First-principles data

atomic S adsorbed on Si(111), with one H on each top Si atom, coverage 0.87 per nm² / r2SCAN+rVV10 (remark: at best metastable, as a reacted form is lower in r2SCAN+rVV10; a bond of the surface opens) / adsorption-induced vacuum level shift 0.20 eV / size of the Hirshfeld-partitioned spin moment on the adsorbed species 0.00 Bohr magnetons
C2H2/m-HfO2(-111) adsorption system, fluorinated surface with 18.3 fluorine atoms/nm², intact molecule, surface coverage 0.76 nm^-2 / r2SCAN+rVV10 (remark: the surface is metastable, as it has a lower form) / adsorption-induced vacuum level shift -0.17 eV